Task: estimate the r2SCAN+rVV10 result for Mn2NiBe [Pmma] (no spin).
Answer: volume 9.6 Å³/atom

Task: estimate the DFT-PBE result for NaYF4 (sodium yttrium fluoride) [I41/amd].
Answer: net moment 0.00 μB/atom